Computed values

- bare germanium (001) wafer surface, 2×1 reconstructed, reaction Sn (adatom) + Ge (top layer) → Sn (top layer) + Ge (adatom) (incorporation of an adatom), 2.56 nm² cell: rev-vdW-DF2//r2SCAN+rVV10 (remark: not checked against measurements) incorporation energy (negative if favorable) 0.13 eV
- clean 2×1 Si(001) with all top-layer sites occupied by antimony, reaction Ge (adatom) + Sb (top layer) → Ge (top layer) + Sb (adatom) (incorporation of an adatom), 2.36 nm² cell: r2SCAN+rVV10 (remark: not checked against measurements; includes a rearrangement of the surface) incorporation energy (negative if favorable) 0.12 eV